Relaxed structures from a DFT study of Ta on Si's site at the Si core of the basal 30° Shockley partial in SiC (P63mc)

They can include metastable forms and reference structures, such as a clean host or a free molecule. Learned potentials proposed many of the starting structures, and made any amorphous part.

The defect in the dipole's cell (C448Si447Ta, net moment 1 μB), relaxed in r2SCAN:
896
Lattice="19.1785 -20.1684 -0.681 18.2296 20.1684 0.7312 0 0 12.3107" pbc="T T T"
Si 11.866 0.265 0.046
Si 20.79 -2.196 0.144
C 15.389 -0.33 0.087
C 17.272 -17.957 0.193
Si 20.836 -17.332 0.196
C 20.888 -15.441 0.25
C 20.888 -5.355 0.246
Si 19.096 -4.728 0.232
C 19.03 -2.833 0.165
C 24.436 -2.807 0.178
Si 15.484 -2.219 0.194
Si 26.234 -2.163 0.227
C 15.553 -15.435 0.284
Si 19.114 -14.808 0.26
C 19.141 -12.913 0.291
C 24.501 -12.926 0.316
Si 15.585 -12.288 0.324
Si 20.925 -12.289 0.292
C 15.592 -10.404 0.324
C 20.931 -10.398 0.304
Si 17.368 -9.772 0.302
Si 22.712 -9.763 0.326
C 17.359 -7.879 0.285
C 22.703 -7.862 0.321
Si 15.58 -7.261 0.299
Si 20.914 -7.245 0.286
C 15.558 -5.376 0.272
Si 13.778 -4.756 0.311
Si 24.474 -4.704 0.279
C 13.736 -2.863 0.276
Si 10.248 -2.318 0.337
C 13.806 -12.904 0.362
C 10.257 -10.392 0.425
C 26.288 -10.403 0.388
Si 12.036 -9.775 0.374
C 12.032 -7.893 0.355
Si 10.253 -7.286 0.416
Si 26.285 -7.223 0.405
C 10.248 -5.414 0.421
C 26.281 -5.322 0.381
Si 28.073 -9.771 0.456
C 28.07 -7.862 0.485
Si 8.479 -4.785 0.495
C 8.485 -2.906 0.535
C 31.69 -5.357 0.607
Si 29.917 -4.708 0.561
C 29.99 -2.812 0.643
Si 8.666 0.248 0.592
C 3.223 -2.845 0.667
Si 5 -2.221 0.651
Si 31.783 -2.195 0.71
C 5.075 -0.327 0.749
C 31.892 -0.299 0.844
Si 3.327 0.313 0.778
Si 35.427 0.321 0.841
Si 30.153 0.341 0.914
C 3.426 2.203 0.875
Si 7.05 2.788 0.939
C 8.847 2.115 0.99
C 30.206 2.24 1.023
Si 33.742 2.845 0.961
C 7.09 4.686 0.997
Si 5.303 5.339 0.966
Si 7.111 7.861 1.043
Si 28.481 2.966 1.134
Si 10.697 5.297 1.123
Si 32.018 5.374 1.067
C 10.69 7.212 1.126
C 28.491 4.823 1.157
Si 26.711 5.419 1.233
C 26.709 7.296 1.227
Si 12.473 7.851 1.208
Si 28.488 7.904 1.168
C 12.468 9.75 1.22
Si 24.927 10.399 1.225
C 24.93 12.28 1.222
C 24.998 2.244 1.301
C 12.496 4.684 1.259
C 23.182 4.751 1.316
Si 16.075 5.35 1.327
Si 21.403 5.372 1.339
C 16.052 7.246 1.284
C 21.384 7.264 1.307
Si 17.828 7.876 1.304
Si 23.154 7.896 1.281
C 17.82 9.765 1.293
C 23.15 9.776 1.264
Si 14.252 10.387 1.264
Si 19.598 10.399 1.292
C 14.261 12.287 1.286
C 19.607 12.292 1.3
Si 12.482 12.917 1.254
Si 17.832 12.914 1.31
Si 23.16 12.908 1.269
C 17.86 14.804 1.342
C 23.176 14.791 1.301
Si 16.089 15.437 1.344
Si 21.413 15.431 1.338
Si 25.073 0.341 1.415
C 14.337 2.19 1.421
C 19.7 2.218 1.424
Si 12.521 2.786 1.354
Si 17.913 2.838 1.425
Si 23.221 2.863 1.363
C 17.863 4.727 1.357
C 16.143 17.333 1.407
Si 17.93 17.964 1.421
C 23.339 -0.3 1.515
Si 19.797 0.324 1.533
C 18.008 19.859 1.498
C 18.05 -0.32 1.574
Si 14.447 0.299 1.6
C 19.933 -17.958 1.721
Si 18.169 -17.328 1.74
C 16.382 -2.846 1.734
C 21.723 -2.823 1.694
Si 18.136 -2.209 1.689
Si 23.497 -2.185 1.685
C 12.658 -0.351 1.694
C 18.216 -15.439 1.793
Si 16.447 -14.805 1.823
Si 21.792 -14.815 1.798
C 21.818 -12.916 1.829
Si 18.251 -12.29 1.834
C 18.259 -10.402 1.84
Si 20.037 -9.768 1.84
C 14.693 -7.881 1.846
C 20.027 -7.873 1.826
Si 18.244 -7.253 1.817
C 18.219 -5.365 1.782
C 23.579 -5.336 1.822
Si 16.435 -4.739 1.793
Si 21.777 -4.718 1.776
C 27.215 -2.729 1.846
Si 12.823 -2.234 1.807
C 16.471 -12.913 1.853
Si 12.924 -12.276 1.911
Si 23.606 -12.294 1.852
C 12.927 -10.398 1.905
C 23.608 -10.397 1.871
Si 14.701 -9.772 1.866
Si 25.393 -9.763 1.919
C 25.385 -7.855 1.93
Si 12.912 -7.267 1.882
Si 23.596 -7.232 1.865
C 12.891 -5.38 1.866
Si 11.112 -4.759 1.943
Si 27.196 -4.663 1.92
Si 9.364 -9.775 1.972
C 9.362 -7.899 1.96
Si 7.59 -7.277 2.021
Si 28.97 -7.228 2.041
C 7.598 -5.401 2.045
C 11.063 -2.832 1.95
C 28.983 -5.322 2.063
Si 5.84 -4.75 2.105
Si 7.665 -2.259 2.117
Si 32.594 -4.725 2.169
C 5.877 -2.856 2.164
C 32.655 -2.828 2.244
Si 2.353 -2.208 2.217
Si 29.067 -2.164 2.16
C 7.826 -0.367 2.196
Si 34.447 -2.202 2.276
C 2.423 -0.313 2.295
Si 0.671 0.319 2.318
Si 6.026 0.288 2.278
Si 27.634 0.544 2.337
C 34.529 -0.306 2.37
Si 32.771 0.329 2.406
C 6.125 2.175 2.446
Si 4.344 2.821 2.431
C 29.276 -0.294 2.456
C 32.849 2.22 2.496
C 4.394 4.714 2.489
Si 9.78 2.728 2.62
Si 31.095 2.861 2.564
C 9.79 4.646 2.627
C 31.126 4.749 2.611
Si 8 5.31 2.561
C 8.008 7.222 2.587
C 27.619 2.363 2.695
Si 29.371 5.417 2.688
C 29.377 7.294 2.699
Si 9.793 7.849 2.656
C 9.789 9.754 2.684
Si 11.572 10.39 2.749
Si 25.851 2.914 2.811
C 25.827 4.789 2.789
Si 13.394 5.329 2.8
Si 24.054 5.396 2.838
C 13.375 7.23 2.762
C 18.721 7.255 2.849
C 24.043 7.281 2.817
Si 15.155 7.865 2.812
Si 20.494 7.884 2.844
Si 25.818 7.903 2.772
C 15.146 9.758 2.809
C 20.487 9.77 2.829
C 25.816 9.777 2.756
Si 16.928 10.393 2.83
Si 22.263 10.402 2.808
C 11.574 12.298 2.777
C 16.937 12.29 2.844
C 22.27 12.29 2.81
Si 15.159 12.913 2.834
Si 20.499 12.914 2.839
C 11.605 2.136 2.896
C 22.352 2.23 2.921
Si 15.235 2.825 2.949
Si 20.572 2.849 2.947
C 15.189 4.714 2.867
C 20.526 4.737 2.89
Si 18.744 5.361 2.888
C 15.189 14.805 2.868
C 20.521 14.801 2.871
Si 18.755 15.435 2.89
C 18.802 17.329 2.949
C 26.049 -0.251 2.973
Si 22.44 0.335 3.036
C 17.032 2.207 2.973
C 15.396 -0.334 3.13
C 20.692 -0.31 3.087
Si 17.141 0.312 3.087
C 19.042 -2.833 3.238
Si 20.807 -2.198 3.211
C 17.273 -17.956 3.27
Si 20.838 -17.332 3.272
C 20.888 -15.442 3.327
Si 19.114 -14.809 3.337
C 15.558 -5.377 3.346
C 20.891 -5.354 3.322
Si 19.099 -4.729 3.308
C 13.735 -2.867 3.332
C 24.445 -2.788 3.26
Si 15.482 -2.222 3.258
Si 26.235 -2.118 3.287
Si 11.789 0.255 3.295
C 15.554 -15.434 3.361
C 13.806 -12.904 3.439
C 19.141 -12.913 3.368
C 24.499 -12.923 3.393
Si 15.585 -12.288 3.4
Si 20.925 -12.29 3.37
C 15.591 -10.404 3.399
C 20.931 -10.398 3.381
Si 17.368 -9.773 3.379
Si 22.712 -9.764 3.404
C 12.032 -7.893 3.433
C 17.359 -7.88 3.361
C 22.703 -7.863 3.398
Si 15.58 -7.262 3.376
Si 20.915 -7.245 3.364
C 26.283 -5.302 3.446
Si 13.778 -4.758 3.384
Si 24.477 -4.691 3.358
C 10.257 -10.39 3.503
C 26.289 -10.405 3.467
Si 12.036 -9.775 3.45
Si 28.072 -9.769 3.533
Si 10.252 -7.287 3.484
Si 26.285 -7.214 3.476
C 10.247 -5.417 3.491
C 28.068 -7.856 3.561
Si 8.476 -4.791 3.584
Si 29.901 -4.701 3.637
C 8.473 -2.917 3.646
Si 10.226 -2.317 3.597
C 31.68 -5.351 3.683
C 3.224 -2.844 3.739
C 29.947 -2.804 3.709
Si 5.002 -2.221 3.72
Si 31.761 -2.188 3.784
C 5.084 -0.326 3.793
Si 3.331 0.313 3.836
Si 8.592 0.263 3.841
C 31.866 -0.293 3.936
Si 35.429 0.322 3.919
C 3.429 2.203 3.949
Si 30.107 0.351 4.005
Si 7.036 2.804 4.024
Si 33.743 2.847 4.038
Si 5.3 5.344 4.044
C 8.811 2.139 4.086
C 30.206 2.24 4.106
C 7.082 4.696 4.077
Si 32.019 5.375 4.144
Si 7.111 7.86 4.121
C 10.216 -0.507 4.16
Si 28.475 2.927 4.219
C 28.486 4.802 4.237
Si 10.699 5.297 4.198
C 10.691 7.212 4.203
Si 28.487 7.907 4.246
C 12.501 4.688 4.33
Si 26.712 5.417 4.309
C 26.71 7.296 4.303
Si 12.473 7.852 4.285
C 12.467 9.753 4.297
C 23.15 9.777 4.341
Si 14.251 10.389 4.342
Si 24.927 10.4 4.302
C 24.931 12.281 4.298
Si 12.477 12.922 4.331
Si 23.161 12.909 4.344
C 24.994 2.264 4.375
Si 12.535 2.796 4.425
Si 23.219 2.868 4.437
C 17.861 4.726 4.434
C 23.18 4.755 4.393
Si 16.074 5.348 4.405
Si 21.402 5.374 4.415
C 16.052 7.245 4.362
C 21.383 7.266 4.385
Si 17.828 7.876 4.381
Si 23.154 7.897 4.358
C 17.82 9.765 4.37
Si 19.598 10.399 4.369
C 14.257 12.29 4.363
C 19.607 12.292 4.378
Si 17.832 12.914 4.388
C 17.86 14.803 4.42
C 23.177 14.792 4.374
Si 16.091 15.437 4.421
Si 21.414 15.431 4.413
Si 25.105 0.374 4.476
C 14.354 2.192 4.494
C 19.697 2.217 4.5
Si 17.91 2.836 4.502
C 16.148 17.332 4.483
Si 17.933 17.964 4.499
C 23.355 -0.286 4.577
Si 19.786 0.322 4.607
C 18.009 19.859 4.577
C 18.032 -0.319 4.651
Si 14.532 0.298 4.662
C 19.936 -17.959 4.799
Si 18.17 -17.329 4.818
C 16.372 -2.843 4.808
C 21.724 -2.818 4.768
Si 18.13 -2.208 4.76
Si 23.496 -2.172 4.756
C 12.843 -0.366 4.75
C 18.217 -15.439 4.871
Si 16.447 -14.805 4.901
Si 21.789 -14.81 4.877
C 16.47 -12.912 4.931
C 21.817 -12.913 4.907
Si 18.251 -12.29 4.912
Si 23.606 -12.293 4.931
C 18.258 -10.402 4.918
C 23.609 -10.396 4.949
Si 14.706 -9.777 4.944
Si 20.037 -9.768 4.917
C 14.704 -7.894 4.924
C 20.026 -7.872 4.903
Si 18.242 -7.253 4.894
Si 23.595 -7.23 4.94
C 12.925 -5.419 4.944
C 18.216 -5.365 4.857
C 23.579 -5.333 4.896
Si 16.43 -4.738 4.87
Si 21.778 -4.716 4.852
C 27.198 -2.727 4.895
Si 12.869 -2.261 4.881
Si 12.924 -12.275 4.988
C 12.928 -10.397 4.982
Si 25.393 -9.76 4.995
C 9.365 -7.891 5.039
C 25.387 -7.848 5.004
Si 12.929 -7.287 4.96
Si 11.152 -4.838 5.017
Si 27.189 -4.656 4.991
C 11.164 -3.009 5.02
Si 9.366 -9.771 5.051
Si 7.589 -7.278 5.1
Si 28.967 -7.224 5.119
C 7.59 -5.406 5.125
C 28.977 -5.319 5.14
Si 5.83 -4.756 5.184
Si 32.593 -4.724 5.243
C 5.844 -2.87 5.244
Si 7.602 -2.251 5.199
Si 29.032 -2.149 5.235
C 32.656 -2.829 5.307
Si 2.36 -2.208 5.295
Si 34.448 -2.201 5.346
C 7.614 -0.357 5.296
C 2.442 -0.313 5.371
C 34.534 -0.306 5.443
Si 0.679 0.318 5.396
Si 5.929 0.304 5.369
C 29.167 -0.263 5.516
Si 32.78 0.332 5.473
C 6.101 2.189 5.526
Si 4.334 2.833 5.511
C 32.851 2.222 5.572
Si 31.099 2.864 5.636
C 4.388 4.722 5.567
Si 8.002 5.311 5.638
Si 9.798 2.741 5.688
C 9.796 4.653 5.704
C 31.127 4.752 5.687
C 8.008 7.223 5.666
Si 9.793 7.849 5.733
C 27.589 2.376 5.769
Si 29.372 5.421 5.757
C 13.374 7.229 5.841
C 29.377 7.297 5.773
Si 25.818 7.905 5.849
C 9.788 9.755 5.762
C 25.817 9.779 5.833
Si 11.571 10.392 5.827
C 10.242 -0.515 5.899
Si 25.833 2.939 5.882
C 15.187 4.713 5.948
C 25.822 4.805 5.866
Si 13.392 5.326 5.881
Si 24.049 5.404 5.915
C 18.721 7.256 5.926
C 24.041 7.287 5.894
Si 15.154 7.865 5.889
Si 20.493 7.886 5.921
C 15.146 9.758 5.886
C 20.487 9.771 5.906
Si 16.928 10.393 5.907
Si 22.264 10.403 5.885
C 11.572 12.3 5.855
C 16.936 12.29 5.921
C 22.271 12.292 5.888
Si 15.158 12.914 5.911
Si 20.499 12.915 5.917
C 15.188 14.805 5.944
C 20.523 14.802 5.949
C 25.943 -0.274 6.023
C 11.636 2.155 5.956
C 22.35 2.234 5.996
Si 15.232 2.823 6.03
Si 20.571 2.85 6.023
C 20.524 4.738 5.966
Si 18.743 5.362 5.965
Si 18.756 15.436 5.968
C 18.806 17.331 6.027
Si 22.439 0.34 6.1
Si 27.59 0.555 6.123
C 17.031 2.207 6.055
C 15.389 -0.33 6.241
C 20.692 -0.309 6.156
Si 11.866 0.265 6.202
Si 17.139 0.312 6.184
C 17.272 -17.956 6.348
C 19.032 -2.834 6.307
C 24.424 -2.796 6.34
Si 15.484 -2.219 6.347
Si 20.792 -2.197 6.278
Si 26.199 -2.126 6.334
Si 20.836 -17.331 6.352
C 15.553 -15.434 6.44
C 20.888 -15.441 6.405
Si 19.114 -14.808 6.416
C 19.141 -12.913 6.446
Si 20.925 -12.289 6.448
C 17.359 -7.879 6.44
Si 20.914 -7.244 6.439
C 15.558 -5.376 6.426
C 20.889 -5.354 6.395
Si 19.097 -4.728 6.382
Si 24.47 -4.695 6.437
C 13.736 -2.863 6.431
C 13.805 -12.904 6.517
C 24.502 -12.925 6.471
Si 15.584 -12.288 6.479
C 15.592 -10.404 6.48
C 20.931 -10.398 6.459
C 26.288 -10.401 6.544
Si 12.036 -9.775 6.53
Si 17.368 -9.772 6.458
Si 22.712 -9.762 6.48
C 12.032 -7.893 6.511
C 22.703 -7.862 6.474
Si 15.58 -7.261 6.454
C 26.276 -5.301 6.518
Si 13.778 -4.756 6.466
Si 10.247 -2.318 6.492
C 10.257 -10.391 6.58
Si 28.072 -9.767 6.611
C 28.068 -7.854 6.639
Si 10.253 -7.286 6.572
Si 26.283 -7.211 6.552
C 10.248 -5.414 6.576
Si 8.479 -4.785 6.651
Si 29.908 -4.698 6.707
C 8.485 -2.907 6.691
Si 8.666 0.248 6.747
C 31.683 -5.353 6.758
C 3.223 -2.845 6.823
C 29.978 -2.801 6.759
Si 5 -2.221 6.807
Si 31.779 -2.191 6.848
C 5.075 -0.327 6.905
Si 3.327 0.313 6.934
C 31.887 -0.296 6.995
Si 35.426 0.321 6.995
C 3.426 2.204 7.03
Si 30.149 0.348 7.064
C 8.847 2.115 7.145
Si 7.05 2.788 7.094
Si 33.742 2.846 7.116
Si 5.303 5.339 7.121
C 30.204 2.245 7.176
C 7.09 4.686 7.153
Si 32.018 5.374 7.222
Si 7.112 7.862 7.199
Si 28.481 2.976 7.287
C 28.49 4.83 7.311
Si 10.697 5.298 7.279
C 10.69 7.212 7.282
Si 28.488 7.904 7.324
C 24.982 2.279 7.443
C 12.496 4.684 7.414
Si 26.709 5.422 7.388
C 16.052 7.246 7.439
C 26.708 7.298 7.382
Si 12.473 7.853 7.363
Si 23.153 7.898 7.436
C 12.467 9.753 7.374
C 17.82 9.765 7.448
C 23.15 9.777 7.419
Si 14.251 10.389 7.419
Si 19.598 10.399 7.447
Si 24.927 10.399 7.381
C 14.258 12.289 7.44
C 24.93 12.28 7.377
Si 12.478 12.922 7.409
Si 23.16 12.908 7.424
Si 25.043 0.39 7.544
Si 12.522 2.786 7.509
Si 23.212 2.877 7.513
C 17.863 4.727 7.512
C 23.176 4.761 7.47
Si 16.075 5.35 7.482
Si 21.399 5.377 7.494
C 21.382 7.268 7.462
Si 17.828 7.876 7.459
C 19.607 12.292 7.455
Si 17.832 12.914 7.465
C 17.859 14.804 7.497
C 23.176 14.791 7.456
Si 16.089 15.438 7.498
Si 21.413 15.431 7.493
C 14.338 2.19 7.577
C 19.701 2.218 7.578
Si 17.913 2.838 7.579
C 16.142 17.333 7.56
Si 17.93 17.964 7.575
C 18.051 -0.321 7.727
C 23.321 -0.289 7.663
Si 19.797 0.322 7.685
C 18.007 19.859 7.653
C 21.687 -2.819 7.833
Si 18.138 -2.209 7.838
Si 23.448 -2.177 7.823
C 12.659 -0.351 7.849
Si 14.448 0.299 7.755
C 19.933 -17.958 7.877
Si 18.168 -17.328 7.895
C 18.216 -15.439 7.949
C 18.22 -5.364 7.935
Si 16.436 -4.739 7.947
Si 21.77 -4.714 7.927
C 16.384 -2.846 7.886
C 27.305 -2.749 7.876
Si 16.447 -14.805 7.978
Si 21.793 -14.814 7.954
C 16.471 -12.913 8.009
C 21.819 -12.915 7.985
Si 18.251 -12.289 7.99
Si 23.607 -12.292 8.008
C 18.259 -10.401 7.995
C 23.61 -10.393 8.026
Si 14.702 -9.772 8.021
Si 20.037 -9.767 7.995
C 14.693 -7.881 8.002
C 20.028 -7.871 7.981
Si 12.912 -7.267 8.038
Si 18.245 -7.252 7.972
Si 23.593 -7.231 8.017
C 12.892 -5.38 8.022
C 23.573 -5.339 7.97
Si 27.208 -4.657 8.044
Si 12.824 -2.234 7.962
Si 12.924 -12.276 8.067
C 12.927 -10.398 8.06
Si 9.364 -9.775 8.128
Si 25.394 -9.756 8.075
C 9.362 -7.899 8.116
C 25.388 -7.84 8.084
Si 11.112 -4.759 8.098
C 11.064 -2.832 8.106
Si 7.59 -7.277 8.176
Si 28.972 -7.224 8.196
C 7.598 -5.401 8.2
C 28.989 -5.32 8.216
Si 5.84 -4.75 8.261
Si 32.592 -4.724 8.321
C 5.877 -2.856 8.319
Si 7.665 -2.259 8.273
Si 29.115 -2.152 8.304
C 32.648 -2.827 8.39
Si 2.352 -2.208 8.373
Si 34.444 -2.202 8.426
C 7.826 -0.367 8.351
Si 6.026 0.288 8.433
C 2.423 -0.313 8.45
C 34.528 -0.306 8.524
Si 0.67 0.319 8.473
Si 27.632 0.561 8.475
C 29.277 -0.284 8.612
Si 32.769 0.33 8.56
C 6.125 2.176 8.601
Si 4.344 2.821 8.586
C 4.395 4.714 8.644
C 32.847 2.219 8.651
Si 31.094 2.861 8.719
Si 8 5.311 8.716
C 8.008 7.223 8.742
C 27.621 2.375 8.848
Si 9.78 2.728 8.775
C 9.79 4.646 8.782
C 31.125 4.75 8.767
Si 29.37 5.418 8.844
Si 9.793 7.851 8.811
C 9.788 9.757 8.839
C 25.825 4.791 8.945
C 13.376 7.23 8.917
C 29.376 7.295 8.855
Si 25.817 7.903 8.928
C 25.816 9.777 8.911
Si 11.572 10.391 8.905
C 11.575 12.298 8.933
Si 25.846 2.916 8.965
C 15.189 4.713 9.022
C 20.524 4.738 9.045
Si 13.394 5.329 8.955
Si 18.743 5.362 9.043
Si 24.052 5.399 8.994
C 18.72 7.256 9.005
C 24.043 7.283 8.972
Si 15.155 7.865 8.967
Si 20.493 7.886 9
C 15.146 9.758 8.963
C 20.487 9.771 8.984
Si 16.928 10.394 8.985
Si 22.263 10.402 8.963
C 16.937 12.29 8.999
C 22.27 12.29 8.966
Si 15.159 12.914 8.989
Si 20.498 12.914 8.995
C 15.187 14.806 9.021
C 20.521 14.801 9.027
Si 18.754 15.435 9.045
C 26.001 -0.153 9.07
C 11.605 2.136 9.052
C 17.034 2.207 9.128
C 22.351 2.235 9.077
Si 15.236 2.824 9.104
Si 20.571 2.85 9.103
C 18.801 17.33 9.104
C 20.688 -0.309 9.244
Si 17.143 0.311 9.242
Si 22.433 0.34 9.191
C 15.398 -0.334 9.286
C 17.272 -17.956 9.425
Si 20.837 -17.332 9.428
C 19.033 -2.833 9.393
C 24.26 -2.813 9.41
Si 15.485 -2.222 9.413
Si 20.794 -2.197 9.367
C 15.554 -15.434 9.517
C 20.888 -15.441 9.482
Si 19.114 -14.809 9.493
C 19.141 -12.913 9.524
C 24.5 -12.922 9.549
Si 20.925 -12.289 9.525
C 20.931 -10.398 9.536
Si 17.368 -9.772 9.534
C 17.36 -7.879 9.516
Si 15.581 -7.261 9.531
Si 20.915 -7.242 9.518
C 15.559 -5.376 9.501
C 20.89 -5.351 9.477
Si 13.78 -4.758 9.539
Si 19.097 -4.727 9.463
Si 24.444 -4.689 9.511
C 13.737 -2.867 9.488
Ta 26.244 -2.172 9.506
Si 11.789 0.255 9.45
C 13.806 -12.904 9.595
Si 15.585 -12.288 9.555
C 15.592 -10.404 9.554
C 26.288 -10.401 9.621
Si 12.036 -9.775 9.606
Si 22.712 -9.762 9.559
C 12.032 -7.893 9.588
C 22.703 -7.862 9.553
Si 10.252 -7.287 9.64
Si 26.285 -7.196 9.633
C 10.247 -5.417 9.647
C 26.288 -5.256 9.605
C 10.256 -10.39 9.658
Si 28.071 -9.765 9.688
C 28.068 -7.85 9.717
Si 8.476 -4.791 9.739
C 31.686 -5.355 9.837
Si 29.909 -4.707 9.794
C 8.473 -2.917 9.801
Si 10.227 -2.317 9.753
C 3.223 -2.844 9.894
C 29.966 -2.807 9.868
Si 5.001 -2.221 9.876
Si 31.771 -2.19 9.941
C 5.084 -0.326 9.948
Si 3.331 0.313 9.991
Si 8.592 0.263 9.997
C 31.869 -0.295 10.091
Si 35.428 0.321 10.073
C 3.429 2.203 10.105
Si 30.11 0.35 10.164
C 8.811 2.139 10.241
Si 7.036 2.804 10.179
Si 33.742 2.846 10.194
C 7.082 4.696 10.232
Si 5.3 5.345 10.199
C 10.216 -0.507 10.315
C 30.206 2.239 10.262
Si 32.019 5.374 10.299
Si 7.111 7.862 10.276
Si 28.475 2.926 10.375
C 28.486 4.801 10.394
Si 10.699 5.297 10.353
C 10.691 7.212 10.357
Si 12.474 7.851 10.44
Si 28.487 7.906 10.402
C 24.99 2.269 10.538
C 12.502 4.688 10.485
C 23.179 4.756 10.549
Si 26.712 5.414 10.466
C 16.052 7.245 10.517
C 21.383 7.266 10.54
C 26.709 7.293 10.46
Si 17.828 7.876 10.537
Si 23.154 7.897 10.514
C 12.468 9.75 10.451
C 17.82 9.765 10.526
C 23.15 9.776 10.497
Si 14.252 10.388 10.497
Si 19.598 10.399 10.525
Si 24.927 10.4 10.458
C 14.26 12.288 10.518
C 19.607 12.292 10.533
C 24.93 12.281 10.454
Si 12.48 12.919 10.487
Si 17.832 12.914 10.543
Si 23.161 12.909 10.5
C 23.176 14.792 10.529
Si 25.093 0.377 10.635
C 14.354 2.192 10.649
Si 12.535 2.796 10.581
Si 23.217 2.87 10.596
C 17.862 4.726 10.59
Si 16.074 5.348 10.561
Si 21.402 5.375 10.571
C 17.859 14.804 10.575
Si 16.089 15.437 10.576
Si 21.413 15.431 10.569
C 16.143 17.332 10.638
C 23.344 -0.283 10.739
C 19.699 2.217 10.658
Si 17.911 2.836 10.658
Si 17.93 17.963 10.653
C 18.008 19.859 10.732
C 18.033 -0.319 10.809
Si 14.533 0.298 10.817
Si 19.788 0.322 10.767
C 21.684 -2.818 10.944
Si 18.131 -2.208 10.921
Si 23.444 -2.172 10.931
C 12.844 -0.366 10.906
C 19.936 -17.96 10.954
Si 18.169 -17.329 10.973
C 18.217 -15.439 11.026
Si 21.79 -14.81 11.032
C 18.217 -5.363 11.014
Si 16.431 -4.737 11.026
Si 21.77 -4.714 11.013
C 16.373 -2.842 10.966
Si 12.87 -2.261 11.036
Si 16.447 -14.805 11.056
C 16.47 -12.912 11.087
C 21.817 -12.913 11.063
Si 12.924 -12.275 11.144
Si 18.251 -12.289 11.067
Si 23.606 -12.292 11.086
C 12.928 -10.397 11.138
C 18.258 -10.401 11.073
C 23.61 -10.394 11.105
Si 14.706 -9.777 11.099
Si 20.037 -9.767 11.072
Si 25.394 -9.757 11.149
C 14.704 -7.894 11.079
C 20.027 -7.871 11.059
Si 12.929 -7.287 11.115
Si 18.243 -7.252 11.05
Si 23.593 -7.231 11.097
C 12.925 -5.419 11.099
C 23.572 -5.338 11.055
Si 9.366 -9.772 11.206
C 9.365 -7.892 11.194
C 25.388 -7.842 11.158
Si 11.152 -4.838 11.173
Si 27.232 -4.695 11.193
C 11.164 -3.009 11.175
C 27.339 -2.828 11.212
Si 7.589 -7.278 11.255
Si 28.98 -7.24 11.277
C 7.59 -5.406 11.28
C 29.006 -5.349 11.301
Si 5.83 -4.756 11.339
Si 32.595 -4.727 11.4
C 5.844 -2.87 11.399
Si 7.602 -2.251 11.354
Si 29.087 -2.169 11.434
C 32.655 -2.831 11.471
Si 2.359 -2.208 11.45
Si 34.447 -2.202 11.505
C 7.614 -0.357 11.451
C 2.441 -0.313 11.527
Si 5.929 0.304 11.525
C 34.535 -0.307 11.599
Si 0.679 0.318 11.551
Si 32.781 0.33 11.63
C 29.181 -0.273 11.679
C 6.101 2.189 11.681
C 32.851 2.22 11.728
Si 4.334 2.833 11.666
C 4.388 4.722 11.722
Si 9.798 2.741 11.843
Si 31.099 2.862 11.793
C 31.128 4.751 11.844
Si 8.002 5.311 11.793
C 8.008 7.223 11.82
C 27.592 2.363 11.924
C 9.796 4.653 11.859
Si 29.372 5.419 11.913
C 29.377 7.295 11.929
Si 9.793 7.849 11.888
C 9.789 9.755 11.916
Si 25.838 2.926 12.045
C 25.823 4.796 12.025
Si 13.392 5.325 12.036
C 13.374 7.228 11.996
Si 15.154 7.864 12.045
Si 25.818 7.903 12.005
C 15.146 9.757 12.041
C 25.817 9.778 11.989
Si 11.575 10.387 11.982
Si 22.264 10.402 12.041
C 11.581 12.289 12.011
C 22.271 12.291 12.043
C 10.242 -0.515 12.054
C 11.636 2.155 12.111
C 15.187 4.713 12.103
C 20.526 4.737 12.122
Si 18.744 5.361 12.121
Si 24.051 5.4 12.072
C 18.721 7.255 12.082
C 24.042 7.284 12.05
Si 20.494 7.885 12.077
C 20.487 9.77 12.062
Si 16.928 10.393 12.063
C 16.937 12.289 12.077
Si 15.159 12.912 12.067
Si 20.499 12.915 12.072
C 15.189 14.804 12.1
C 20.523 14.802 12.104
Si 18.756 15.436 12.123
C 25.959 -0.31 12.166
C 17.031 2.207 12.211
C 22.352 2.233 12.157
Si 15.232 2.823 12.185
Si 20.572 2.849 12.181
C 18.804 17.331 12.182
C 20.694 -0.308 12.321
Si 17.139 0.312 12.341
Si 22.444 0.339 12.265
Si 27.598 0.54 12.282
